First-principles data

| crystal | space group | functional | spin splitting between the valence band edges [eV] | width of the fully spin-polarized energy window above the CBM [eV] |
|---|---|---|---|---|
| BaNpS3 | Pnma | r²SCAN+rVV10 | 0.83 | 0.96 |
| EuB12H12 | P31c | DFT (r2SCAN) | 3.62 | 0.26 |
| Cs₄O₂F₃ | C2/c, no. 15 | r²SCAN+rVV10 | 0.45 | 2.72 |
| CsO₂ | C2/m, no. 12 | DFT (r2SCAN) | 0.57 | 3.40 |
| PuMgK₂S₄ | P2/m, no. 10 | DFT (r2SCAN) | 0.61 | 1.37 |
| γ-Ti₃O₅ | C2/c, no. 15 | r²SCAN+U | 3.49 | 0.31 |
| PuSrCsBr₆ | P3̄1c, no. 163 | r²SCAN+U | 1.21 | 1.71 |
| Na3Ca2AmO6 | C2/m | DFT (r2SCAN) | 1.01 | 1.65 |